compound & symmetry & functional & result \\
\hline
Cu5Ni6Si & Cmmm & r²SCAN & shortest Ni–Si bond length 2.33 angstrom; shortest Ni–Cu bond length 2.37 angstrom \\
CaPd4InSn2 & R-3m & r²SCAN & shortest Pd–In bond length 2.66 angstrom; shortest Pd–Sn bond length 2.77 angstrom; shortest Ca–Pd bond length 2.99 angstrom \\